DFT results

When orthorhombic Rb3Na4Au4 (Immm, No. 71) is calculated with r2SCAN, the average QTAIM atomic volume of Rb is 30.1 Å3, the average QTAIM atomic volume of Na is 12.0 Å3 and the average QTAIM atomic volume of Au is 51.8 Å3.
When orthorhombic Mg4N2S (Cmcm, No. 63) is calculated with r2SCAN, the average QTAIM atomic volume of Mg is 5.4 Å3, the average QTAIM atomic volume of N is 21.1 Å3 and the average QTAIM atomic volume of S is 28.9 Å3.
When Li2WO4 (R-3) is calculated with r2SCAN, the average QTAIM atomic volume of Li is 3.1 Å3, the average QTAIM atomic volume of W is 11.5 Å3 and the average QTAIM atomic volume of O is 18.3 Å3.
We ran r2SCAN on rhombohedral Co4AlGe3 (R3, No. 146) and found that its average QTAIM atomic volume of Co is 12.6 Å3, its average QTAIM atomic volume of Al is 5.5 Å3 and its average QTAIM atomic volume of Ge is 13.8 Å3.
When trigonal Ti4Ge2CN (P-3m1, No. 164) is calculated with r2SCAN, the average QTAIM atomic volume of Ti is 9.3 Å3, the average QTAIM atomic volume of Ge is 21.1 Å3, the average QTAIM atomic volume of C is 12.8 Å3 and the average QTAIM atomic volume of N is 11.7 Å3.
We ran r2SCAN+rVV10 on Mg3In2F8 (C2/m) and found that its average QTAIM atomic volume of Mg is 4.4 Å3, its average QTAIM atomic volume of In is 35.8 Å3 and its average QTAIM atomic volume of F is 15.5 Å3.
We ran r2SCAN on Mg4Zn3 (P6/mmm) and found that its average QTAIM atomic volume of Mg is 9.9 Å3 and its average QTAIM atomic volume of Zn is 24.2 Å3.
When BaAg4Sb2 (P42/mnm) is calculated with r2SCAN, the average QTAIM atomic volume of Ba is 26.6 Å3, the average QTAIM atomic volume of Ag is 21.0 Å3 and the average QTAIM atomic volume of Sb is 29.8 Å3.
We ran r2SCAN on monoclinic Ag5Sb (C2/m, No. 12) and found that its average QTAIM atomic volume of Ag is 17.9 Å3 and its average QTAIM atomic volume of Sb is 22.5 Å3.
When orthorhombic NbNiP2 (Pnma, No. 62) is calculated with r2SCAN, the average QTAIM atomic volume of Nb is 12.5 Å3, the average QTAIM atomic volume of Ni is 10.6 Å3 and the average QTAIM atomic volume of P is 15.9 Å3.
We ran r2SCAN on rhombohedral Pt3Se2 (R32, No. 155) and found that its average QTAIM atomic volume of Pt is 19.2 Å3 and its average QTAIM atomic volume of Se is 18.3 Å3.
When Ca2Os2O7 (C2) is calculated with r2SCAN, the average QTAIM atomic volume of Ca is 12.0 Å3, the average QTAIM atomic volume of Os is 10.7 Å3 and the average QTAIM atomic volume of O is 12.8 Å3.
We ran r2SCAN on orthorhombic Au3GaSi (Cmcm, No. 63) and found that its average QTAIM atomic volume of Au is 28.7 Å3, its average QTAIM atomic volume of Ga is 15.8 Å3 and its average QTAIM atomic volume of Si is 12.3 Å3.
We ran r2SCAN+rVV10 on monoclinic K3ScTe3 (C2/m, No. 12) and found that its average QTAIM atomic volume of K is 24.2 Å3, its average QTAIM atomic volume of Sc is 13.3 Å3 and its average QTAIM atomic volume of Te is 63.7 Å3.
We ran r2SCAN+rVV10 on rhombohedral Ag2TcI6 (R-3, No. 148) and found that its average QTAIM atomic volume of Ag is 20.8 Å3, its average QTAIM atomic volume of Tc is 16.1 Å3 and its average QTAIM atomic volume of I is 39.9 Å3.
When orthorhombic Ca7RuN6 (Pbcn, No. 60) is calculated with r2SCAN, the average QTAIM atomic volume of Ca is 13.5 Å3, the average QTAIM atomic volume of Ru is 14.2 Å3 and the average QTAIM atomic volume of N is 19.2 Å3.